Computed values

Formula & Case & Functional & Remark & Result \\
\hline
(-111)-oriented monoclinic HfO2 after surface hydroxylation (2.3 × 10¹⁴ terminal and 2.3 × 10¹⁴ bridging OH groups/cm²) & C atom (in C5H5Co; bonded to H, 2 C and Co; one of 5 alike) of the adsorbed product of the step O-H* + CoCp2 → O-Co(C5H5)* + CpH, adsorbed at an areal density of 0.76/nm² & r²SCAN on r²SCAN+rVV10 geometries & the product may have lower forms; less sure, as electrons probably drifted into a level that the hole pulls down & final-state Bader charge of C, including the core-hole charge -1.28 e; gain in QTAIM electron population of the adsorbate due to the core hole (exaggerates the charge transfer) 0.28 \\
α-cristobalite SiO2(101) surface with 4.9 single silanol groups per nm² & C atom (in C7H9MgO3; bonded to O and 3 C) of the adsorbed product of the step O-Mg(EtCp)* + O3 → O-Mg(EtCpO3)* (earlier: Mg(EtCp)2 binds at O-H and loses EtCp as EtCpH), adsorbed at an areal density of 0.61/nm² & r²SCAN on r²SCAN+rVV10 geometries & the product may have lower forms & ground-state q_Bader(C) 0.47 e; final-state Bader charge of C, including the core-hole charge -0.53 e; gain in QTAIM electron population of the adsorbate due to the core hole (exaggerates the charge transfer) 0.07 \\
O-precovered Ru(0001) (0.25 ML, hcp sites, 2×2) & C atom (in C13H17HfO; bonded to H, 2 C and Hf; one of 8 alike) of reacted Hf(MeCp)2Me(OMe) (split into C13H17HfO (on O) and CH3 (on Ru)), adsorbed at an areal density of 0.57/nm² & r²SCAN on r²SCAN+rVV10 geometries & other products may be lower & ground-state q_Bader(C) -0.17 e; range of initial-state C 1s core-level shifts among like atoms (max − min) 0.24 eV \\